orthorhombic Ca2Ge (100), Ca-terminated, with Ca and 2 Ge beneath, from the bulk band edges
functional: HSE06 hybrid DFT
EA: 1.70 eV

trigonal B12BaH12 (11-20) (space group P31c, trigonal), terminated by half a layer of H, with half a layer of H, half a layer of H, B, H, B, B, half a layer of H and B beneath, from the bulk band edges
functional: r2SCAN meta-GGA
EA: 1.68 eV

B2O3-II (010), O-terminated, with B beneath, from the bulk band edges
functional: HSE06 hybrid DFT
EA: -1.45 eV

monoclinic BaP2 (001) (space group P21/c, monoclinic), P-terminated, with Ba and P beneath, from the bulk band edges
functional: HSE06 hybrid DFT
EA: 2.77 eV

tetragonal HfNbO4 (310) (space group I41md, tetragonal), terminated by 2 O, with HfNb beneath, from the bulk band edges
functional: r2SCAN meta-GGA
EA: 3.92 eV

alpha-NbO2 (110), O-terminated, with O and Nb beneath, from the bulk band edges
functional: HSE06 hybrid DFT
EA: 4.17 eV

clinopyroxene CaMnO6Si2 (11-1), CaO-terminated, with Si beneath, from the bulk band edges
functional: HSE06 hybrid DFT
EA: 0.72 eV

hexagonal CuEr3S7Si (11-20) (space group P63, hexagonal), Er-terminated, with ErS beneath, from the bulk band edges
functional: r2SCAN meta-GGA
remark: 4f levels left out
EA: 2.44 eV

orthorhombic Ba(OH)2·H2O (110) (space group Pmc21, orthorhombic), terminated by O (out of OH), with H (out of OH) and BaH beneath, from the bulk band edges
functional: HSE06 hybrid DFT
EA: -0.18 eV

monoclinic Ge5Si11 (001) (space group Cm, monoclinic), terminated by half a layer of Ge, with Ge and Ge beneath, from the bulk band edges
functional: r2SCAN meta-GGA
EA: 3.87 eV

rhombohedral PbSnTe2 (10-14) (space group R-3m, rhombohedral), PbSnTe2-terminated, with PbSnTe2 beneath, from the bulk band edges
functional: r2SCAN+rVV10
EA: 3.85 eV

monoclinic AgInMg2Se4 (010) (space group Cm, monoclinic), AgInMg2Se4-terminated, with AgInMg2Se4 beneath, from the bulk band edges
functional: HSE06 hybrid DFT
EA: 4.66 eV